Simulation summary

With PBE, we obtain for MnFe2Ni3 in P2/m, No. 10 (+1% isotropic strain within the (001) plane) a maximum first-shell Fe–neighbour separation r_max of 2.628 Å and a relative change in the (001) interplanar spacing of -0.583 %.

Calculations on MoFe2B4 in Immm, No. 71 with PBE yield a maximum first-shell Fe–neighbour separation r_max of 2.186 Å.

With rVV10, we obtain for FePS3 in C2/m, No. 12 (+1.5% isotropic strain within the (001) plane) a maximum first-shell Fe–neighbour separation r_max of 2.574 Å and a relative change in the (001) interplanar spacing of -0.619 %.

Calculations on marcasite-type FeP2 in Pnnm (+4.5% biaxial strain in the (001) plane) with PBEsol yield a maximum first-shell Fe–neighbour separation r_max of 2.321 Å and a relative change in the (001) interplanar spacing of -1.756 %.

With PBE, we obtain for ordered FeGe0.5Si0.5 in P21, No. 4 (under an applied pressure of 1.5 GPa) a maximum first-shell Fe–neighbour separation r_max of 2.838 Å and a dilatation ΔV/V of -0.795 %.

With PBEsol, we obtain for Mn2FeNi3 in Pmmm (-2% uniaxial strain along [100]) a maximum first-shell Fe–neighbour separation r_max of 2.483 Å.

Calculations on MnFe2Pt in Pmm2, No. 25 (+3% axial strain in the [010] direction) with PBE (remark: doubtful) yield a maximum first-shell Fe–neighbour separation r_max of 3.110 Å.

Calculations on FeNi3B3 in Cc, No. 9 (-1.6% isotropic strain within the (001) plane) with PBE yield a maximum first-shell Fe–neighbour separation r_max of 2.131 Å and a relative change in the (001) interplanar spacing of 1.501 %.

With PBE, we obtain for FeNi5O6 in C2/m, No. 12 (+2% isotropic strain within the (001) plane) (remark: not the ground state) a maximum first-shell Fe–neighbour separation r_max of 2.157 Å and a relative change in the (001) interplanar spacing of -2.252 %.

Calculations on Fe3CoPdNi7 in Pmm2 (+1.5% biaxial strain in the (001) plane) with PBEsol yield a maximum first-shell Fe–neighbour separation r_max of 2.584 Å and a relative change in the (001) interplanar spacing of -1.780 %.

With PBEsol, we obtain for Fe2CoNi5 in Pmmm, No. 47 (-1.6% isotropic strain within the (100) plane) a maximum first-shell Fe–neighbour separation r_max of 2.475 Å and a relative change in the (100) interplanar spacing of 1.820 %.

With PBEsol, we obtain for Mn3Fe4Co in C2/m, No. 12 (+2% axial strain in the [100] direction) (remark: doubtful) a maximum first-shell Fe–neighbour separation r_max of 2.430 Å and a mean ε_trans of -0.537 %.

With PBEsol, we obtain for FeB in Pnma a maximum first-shell Fe–neighbour separation r_max of 2.127 Å.

Calculations on FeGe2 in Fmmm, No. 69 (-2% isotropic strain within the (110) plane) with PBEsol yield a maximum first-shell Fe–neighbour separation r_max of 2.515 Å and a relative change in the (110) interplanar spacing of 1.124 %.

With PBEsol, we obtain for FeSb in Cmcm, No. 63 (-0.5% isotropic strain within the (001) plane) a maximum first-shell Fe–neighbour separation r_max of 2.590 Å and a relative change in the (001) interplanar spacing of 0.374 %.

With PBE, we obtain for NiFe in C2/m, No. 12 (-0.75% isotropic strain within the (100) plane) a maximum first-shell Fe–neighbour separation r_max of 2.586 Å and a relative change in the (100) interplanar spacing of 0.468 %.

With PBEsol, we obtain for WFe in Cmmm, No. 65 (-1% axial strain in the [001] direction) a maximum first-shell Fe–neighbour separation r_max of 3.147 Å and a mean ε_trans of 0.278 %.

Calculations on FeNiP in Pm, No. 6 (-2% isotropic strain within the (010) plane) with PBE yield a maximum first-shell Fe–neighbour separation r_max of 2.711 Å and a relative change in the (010) interplanar spacing of 2.167 %.

With PBEsol, we obtain for Fe4Co5Pt in Cmmm, No. 65 (-0.5% axial strain in the [001] direction) a maximum first-shell Fe–neighbour separation r_max of 2.829 Å and a mean ε_trans of 0.164 %.

Calculations on MoFeNi2 in Pmmm, No. 47 (+3% isotropic strain within the (001) plane) with PBEsol yield a maximum first-shell Fe–neighbour separation r_max of 2.619 Å and a relative change in the (001) interplanar spacing of -1.718 %.

Calculations on MnFe2Pt4Ni5 in Pmm2, No. 25 (+1% isotropic strain within the (100) plane) with LDA yield a maximum first-shell Fe–neighbour separation r_max of 2.696 Å and a relative change in the (100) interplanar spacing of -1.210 %.

Calculations on Fe2PtNi in Pmm2 (-1% biaxial strain in the (010) plane) with PBEsol yield a maximum first-shell Fe–neighbour separation r_max of 2.642 Å and a relative change in the (010) interplanar spacing of 0.700 %.

Calculations on SrFe2ZrO6 in Imm2 (+0.5% biaxial strain in the (001) plane) with PBEsol yield a maximum first-shell Fe–neighbour separation r_max of 2.085 Å and a relative change in the (001) interplanar spacing of -0.378 %.

With PBE, we obtain for Ca2FeSbO6 in P21/m, No. 11 (under an applied pressure of 3 GPa) (remark: not the ground state) a maximum first-shell Fe–neighbour separation r_max of 2.115 Å and a dilatation ΔV/V of -2.250 %.

Calculations on ScFeRh in Imma, No. 74 (-3% isotropic strain within the (001) plane) with PBE yield a maximum first-shell Fe–neighbour separation r_max of 2.544 Å and a relative change in the (001) interplanar spacing of 3.219 %.

Calculations on CoFe in Cmmm, No. 65 with PBEsol yield a maximum first-shell Fe–neighbour separation r_max of 2.427 Å.

Calculations on Fe7NiB4 in Amm2, No. 38 with PBE yield a maximum first-shell Fe–neighbour separation r_max of 2.706 Å.

With PBEsol, we obtain for ZrTi2FeNi2 in P21/m, No. 11 (-1% isotropic strain within the (001) plane) a maximum first-shell Fe–neighbour separation r_max of 2.964 Å and a relative change in the (001) interplanar spacing of 1.119 %.

With PBEsol, we obtain for antiperovskite Fe3AlC (-0.75% isotropic strain within the (110) plane) (remark: doubtful) a maximum first-shell Fe–neighbour separation r_max of 1.849 Å and a relative change in the (110) interplanar spacing of -0.046 %.

Calculations on FePtPdNi in Pmmm, No. 47 with PBEsol yield a maximum first-shell Fe–neighbour separation r_max of 2.685 Å.

With rev-vdW-DF2, we obtain for FeSe in Cmme, No. 67 (under an applied pressure of 4 GPa) a maximum first-shell Fe–neighbour separation r_max of 2.555 Å and a dilatation ΔV/V of -8.149 %.

Calculations on Fe5Pt3Ni4 in Pm, No. 6 (+2.4% isotropic strain within the (001) plane) with PBEsol yield a maximum first-shell Fe–neighbour separation r_max of 2.733 Å and a relative change in the (001) interplanar spacing of -1.677 %.